First-principles data

When an O atom (neighbours Zn at 1.86 Å (which has 3 O), Zn at 1.91 Å (4 O), Zn at 1.97 Å (4 O); 2.17 Å from the defect) at an O vacancy holding one H (charge 0; as H on metal; the missing O was bonded to 1 Ga and 3 Zn; nearest metals Ga at 1.7 Å, Zn at 2.2 Å, Zn at 2.3 Å, Zn at 2.7 Å and Zn at 3.3 Å) in a-Ga-Zn-O (cation ratio Ga:Zn = 1:5) is calculated with HSE06 on r²SCAN geometries (remark: a learned potential made the glass; it may ionize in a larger cell; this form is never the stable one in HSE06), the atomic s spin population ρ<sub>s</sub> in the PAW sphere is 0.005 electrons and the n<sub>p</sub>↑ − n<sub>p</sub>↓ within the atomic PAW sphere is 0.098 electrons. We ran LAK on r²SCAN geometries on a Ga atom (neighbours O at 1.83, 1.85, 1.86 and 1.93 Å; nearest metal In at 3.00 Å; 4.41 Å from the defect) at an O vacancy holding two H (charge +1; as H2; the missing O was bonded to 3 Ga; nearest metals Ga at 2.2 Å, Ga at 2.2 Å, Ga at 2.5 Å, In at 3.5 Å and Ga at 3.7 Å) in a-In-Ga-O (cation ratio In:Ga = 1:5) (remark: a learned potential made the glass; it may ionize in a larger cell; this form is never the stable one in HSE06) and found that its atomic s spin population ρ<sub>s</sub> in the PAW sphere is 0.008 electrons, its n<sub>p</sub>↑ − n<sub>p</sub>↓ within the atomic PAW sphere is 0.005 electrons and its spin-up minus spin-down d occupation in the atom's PAW sphere is 0.001 electrons.